First-principles data

Compound	Space group	System	Method	Remark	Result
free-standing 2H-MoTe₂ monolayer with an adsorbed K atom	-	-	r2SCAN+rVV10 with spin–orbit coupling	depends on the cell's size; a carrier spreads over the cell; such values missed their lab check	(+1/0) charge transition level above the VBM 0.76 eV; donor ionization energy (+1/0) 0.28 eV; ε(+1/0) − E_vac -4.19 eV
substitutional S on the Ga site in freestanding GaS monolayer	-	-	dielectric-dependent range-separated hybrid r2SCAN	such values missed their lab check	(-1/-2) charge transition level above the VBM 3.77 eV; (-1/-2) charge transition level below the CBM 0.52 eV; ε(-1/-2) − E_vac -3.56 eV
wurtzite BeO	P63mc	interstitial Co	DD-RSH-CAM	a lower state may be missing; less sure for a partly filled d or f shell; the host's gap may be too wide; this method missed its lab check	(+1/0) charge transition level above the VBM 9.23 eV; donor ionization energy (+1/0) 2.45 eV; (-2/-3) charge transition level above the VBM 10.54 eV; (-2/-3) charge transition level below the CBM 1.13 eV
4H-carborundum	#186	Si-site Re, substitutional site 2b, coordination number 4 with C ligands, mean bond length at the site 1.89 Å	HSE06	spin-orbit coupling matters here, and is left out; less sure for a partly filled d or f shell; a charge may not be stable; the host's gap may be too narrow	(+2/+1) charge transition level above the VBM 0.24 eV; (+2/+1) charge transition level below the CBM 2.90 eV
cubic SrTiO3	Pm-3m	interstitial Mo	DD-RSH-CAM	a lower state may be missing; less sure for a partly filled d or f shell; this method missed its lab check	(+5/+4) charge transition level above the VBM 2.37 eV; (+5/+4) charge transition level below the CBM 1.90 eV; (+4/+2) charge transition level above the VBM 2.99 eV; (+4/+2) charge transition level below the CBM 1.28 eV; (+2/+1) charge transition level above the VBM 3.52 eV; (+2/+1) charge transition level below the CBM 0.75 eV
hafnium zirconate (HfZrO₄)	#65	Zr-site Al	HSE06	a charge may not be stable; the host's gap may be too narrow; not checked against measurements	(+3/+2) charge transition level above the VBM 0.42 eV; (+3/+2) charge transition level below the CBM 4.90 eV; (+2/+1) charge transition level above the VBM 0.62 eV; (+2/+1) charge transition level below the CBM 4.70 eV
Si2N2O	Cmc21	vacancy of O next to a vacancy of O, in its lowest form at each charge	HSE06	its two charges lie on unlike sites or axes; not checked against measurements	(+2/0) charge transition level above the VBM 1.30 eV; pressure coefficient of the (+2/0) transition level relative to the valence band maximum -37 meV/GPa; pressure dependence of the (+2/0) level depth below EC, d(EC − ET)/dP 95 meV/GPa
CuAu-type GaInAs₂	-	vacant Ga site, total spin moment of 1 μB in the -2 charge state and 0 μB in the -3 charge state	HSE06	-	(-2/-3) charge transition level above the VBM 0.56 eV; (-2/-3) charge transition level below the CBM 0.07 eV
substitutional Sb on the Se site in freestanding InSe monolayer	-	-	HSE06	such values missed their lab check	acceptor ionization energy (0/-1) 1.06 eV; (0/-1) charge transition level below the CBM 1.21 eV; ε(0/-1) − E_vac -5.38 eV
wurtzite ZnO	P63mc	Ce on Zn's site	DD-RSH-CAM	less sure for a partly filled d or f shell; the host's gap may be too wide; not checked against measurements	(+2/+1) charge transition level above the VBM 2.48 eV; (+2/+1) charge transition level below the CBM 1.46 eV
single interstitial Ag atom in a-Na₂Si₂O₅	-	mean of per-cell minimum-energy sites	DD-PBE0 on r2SCAN geometries	not checked against measurements; a learned potential made the glass	(+2/+1) charge transition level above the VBM 1.60 eV; (+1/0) charge transition level above the VBM 5.77 eV; acceptor ionization energy (0/-1) 6.14 eV
beta-Si3N4	P63/m	Ag on Si's site, in its lowest form at each charge	r2SCAN	not checked against measurements	(-1/-2) charge transition level above the VBM 1.53 eV; pressure coefficient of the (-1/-2) transition level relative to the valence band maximum 12 meV/GPa; pressure dependence of the (-1/-2) level depth below EC, d(EC − ET)/dP 3 meV/GPa